DFT results

According to PET-MAD-S 1.6 (machine-learned potential), Ba3Hf2Te7 (I4/mmm) has a bulk elastic modulus of 42 GPa.